First-principles data

Crystal; Space group; Functional; Volume per atom [Å³/atom]
CaSr3F8; No. 221; DFT (PBEsol); 15.2